Rb₃HoEr₂O₆ (space group C2/m)
functional: r²SCAN
electron density of states mass: 1.3 m_e
effective density of conduction states at 300 K: 3.7e+19 per cm³
distance to the next conduction band: 0.93 eV
hole mass: 2.2 m_e
hole density of states mass: 6.6 m_e
effective density of valence states at 300 K: 4.3e+20 per cm³

PdAuS2 (space group R-3m)
functional: r²SCAN
shear modulus: 12.6 GPa
Young's modulus: 36.0 GPa
Poisson ratio: 0.43
density: 7.59 g/cm³
hydrostatic bulk modulus: 70.8 GPa
universal anisotropy index: 22

ordered In₀.₇₅Ga₁.₂₅O₃ (space group Ia3̄d)
functional: r²SCAN
electron density of states mass: 0.22 m_e
effective density of conduction states at 300 K: 2.7e+18 per cm³
distance to the next conduction band: 2.51 eV
hole mass: 8.0 m_e
hole density of states mass: 23 m_e
effective density of valence states at 300 K: 2.8e+21 per cm³

Ni2CuSb (space group I4/mmm), 121Sb Mössbauer spectrum
functional: r²SCAN
isomer shift against InSb (Sb): 3.28 mm/s
quadrupole coupling (Sb): 0.00 mm/s

Pt₇Al₂Sn (space group I4/mmm)
functional: r²SCAN
states at the Fermi level: 0.35 per eV per atom

Mn(NH2SO3)2·4H2O (space group P21/c)
functional: HSE06
calculated band gap: 5.65 eV

Tl₂POF₅ (space group I4mm)
functional: r2SCAN+rVV10 shifted to the HSE06 gap
refractive index at 589 nm (across c): 1.77
refractive index at 589 nm (along c): 1.72

Ag₂Zn₂Ga₃ (space group C2/m)
functional: r²SCAN
reflectance (450 nm): 76 %
reflectance (550 nm): 78 %
reflectance (633 nm): 80 %
reflectance (650 nm): 80 %

C₅H₁₁ClN₄O (space group P2₁)
functional: r2SCAN+rVV10 shifted to the HSE06 gap
refractive index at long wavelengths: 1.67
electronic permittivity: 2.81
refractive index at 589 nm: 1.70
birefringence at long wavelengths: 0.209
birefringence at 589 nm: 0.227
Abbe number: 46

Ba₃Cu₃Sc₄O₁₂ (space group I4/mcm)
functional: r2SCAN+U
mean Bader basin volume (Ba): 23.1 Å³
mean Bader basin volume (Cu): 10.6 Å³
mean Bader basin volume (Sc): 8.2 Å³
mean Bader basin volume (O): 13.6 Å³

Ti₂Co₂Zn (space group P4/mbm)
functional: r²SCAN
interband ε2 (0.5 eV): 93
interband ε2 (0.75 eV): 44
interband ε2 (1 eV): 28
interband ε2 (1.25 eV): 28
interband ε2 (1.5 eV): 25
interband ε2 (2 eV): 26

CaZn₂Al₅ (space group Immm)
functional: r²SCAN
interband ε2 (3 eV): 19
interband ε2 (5 eV): 3.2

Zr4VGa3 (space group I4/mcm)
functional: r²SCAN
mean Bader basin volume (Zr): 16.9 Å³
mean Bader basin volume (V): 14.8 Å³
mean Bader basin volume (Ga): 23.0 Å³

Cs₂Sr₃Br₈ (space group C2/m)
functional: HSE06
calculated band gap: 5.68 eV

Y₃NiIr₂In₃ (space group P6̄2m)
functional: r²SCAN
states at the Fermi level: 0.55 per eV per atom

Au₄InBi₂Sb (space group I4/mmm)
functional: r2SCAN+rVV10
electrons per atom (filled shells, Bi 6s): 1.9
band centre from the Fermi level (filled shells, Bi 6s): -11.01 eV
electrons per atom (filled shells, Bi 6p): 3.2
band centre from the Fermi level (filled shells, Bi 6p): -3.39 eV
electrons per atom (filled shells, Sb 5s): 1.9
band centre from the Fermi level (filled shells, Sb 5s): -9.19 eV